According to r²SCAN, a Zn atom (bonded to 3 O and 1 H; to 4 O without the defect; 1.68 Å from the defect) at interstitial H (charge -1; as H on metal; nearest metals Zn at 1.6 Å, Zn at 1.7 Å, Ga at 2.5 Å, Zn at 2.9 Å and Zn at 2.9 Å) in a-Ga-Zn-O (cation ratio Ga:Zn = 1:2) (remark: such values missed their lab check; a learned potential made the glass; usually not the lowest form at this charge; includes a lasting rearrangement of the glass) has a C_Q(⁶⁷Zn) of 19.2 MHz and an EFG tensor asymmetry of 0.64.
At the r²SCAN level, a Zn atom (bonded to 4 O; 3.37 Å from the defect) at two interstitial H from a split H2 (charge 0; as one H on metal and a hydroxyl; the metals nearest to either H are Zn at 1.6 Å, Zn at 1.7 Å, Zn at 2.5 Å, Zn at 2.5 Å and In at 2.7 Å) in a-In-Zn-O (cation ratio In:Zn = 1:3) (remark: such values missed their lab check; a learned potential made the glass; includes a lasting rearrangement of the glass) shows a C_Q(⁶⁷Zn) of 17.8 MHz and an EFG tensor asymmetry of 0.74.
At the LAK on r2SCAN geometries level, a Zn atom (bonded to 5 O; 3.56 Å from the defect) at interstitial H (charge -1; as a hydroxyl; nearest metals In at 2.5 Å, In at 2.6 Å, In at 2.8 Å, In at 2.9 Å and In at 3.3 Å) in a-In-Zn-O (cation ratio In:Zn = 1:2) (remark: such values missed their lab check; a learned potential made the glass; metals trap two of the electrons, and in HSE06 such forms are almost never as stable as charge +1; includes a lasting rearrangement of the glass) shows a C_Q(⁶⁷Zn) of 11.9 MHz.
According to HSE06 on r2SCAN geometries, a Zn atom (bonded to 4 O at 1.92 to 2.03 Å) in amorphous In-Ga-Zn-O (In:Ga:Zn = 1:3:6) (defect-free, quenched sample 8) (remark: such values missed their lab check; a learned potential made the glass) has a C_Q(⁶⁷Zn) of 16.5 MHz.